A V(Cu)^0 center in IrCoCuAl3 intermetallic (No. 99) (24 atoms/cell) was studied in LAK (remark: doubtful), where its total magnetization of the cell equals 2.625 μB.